Calculated properties

Within r²SCAN-D4//ωB97X-D3(BJ), gaseous SnMe2(NMe2) (name: (dimethylamido)dimethyltin) (remark: not checked against measurements) is found to have an IP_vert of 6.64 eV, an adiabatic ionization energy of 6.11 eV, a vertical EA of 0.93 eV, an electron affinity (adiabatic) of 1.58 eV and an anion vertical electron detachment energy (VEDE) of 2.21 eV.